Simulation summary

amorphous Al2O3 between TaN(001) electrodes, mean line of the regular O atoms 3 to 5.5 Å from the metal in the amorphous Al2O3 in a stack | PBEsol on r²SCAN geometries (remark: one small model of the interface; the stack has a lower, rebuilt form) | std. dev. over atoms of the initial-state O 1s BE shift: 0.40 eV
amorphous oxide with a metal composition of In:Ga:Zn = 4:1:1, 102 O atoms, no defects, quench #5 | DFT-r2SCAN (remark: not checked against measurements; a learned potential made the glass) | σ of the initial-state O 1s CLS over atoms: 0.30 eV | most negative O 1s core-level binding-energy shift from the average (initial-state approximation): -0.82 eV | highest O 1s binding energy shift from the atoms' average in the initial-state approximation: 0.86 eV
Ga2O3 in the amorphous state, 108 O atoms, no defects, quench #6 | DFT-r2SCAN (remark: not checked against measurements; a learned potential made the glass) | σ of the initial-state O 1s CLS over atoms: 0.42 eV | most negative O 1s core-level binding-energy shift from the average (initial-state approximation): -1.33 eV | highest O 1s binding energy shift from the atoms' average in the initial-state approximation: 1.18 eV
amorphous indium-zinc oxide (2:1 In:Zn), 96 O atoms, no defects, quench #7 | DFT-r2SCAN (remark: not checked against measurements; a learned potential made the glass) | σ of the initial-state O 1s CLS over atoms: 0.30 eV | most negative O 1s core-level binding-energy shift from the average (initial-state approximation): -0.73 eV | highest O 1s binding energy shift from the atoms' average in the initial-state approximation: 0.89 eV